We ran RPBE on a C DB backed by three Si atoms near the interface of SiO$_{2}$ with the polar faces of 4H-SiC, interface model 2 (0.8 Å into the 4H-SiC from interface 2, the C face, (000-1), of 4H-SiC against SiO2, total charge 0, reaction: C• + H2 → C-H + H) (remark: one path at one site in one model; the start is hardly a minimum; the same calculation in HSE06 missed its lab check) and found that its E$_{IS}$ relative to neutral DB + H$_{2}$(g) is 1.32 eV.
When a single Sb adatom on the Zr(0001) surface is calculated with PBEsol (remark: not checked against measurements), the adsorption energy referenced to the isolated gas-phase atom (negative if bound) is -4.824 eV.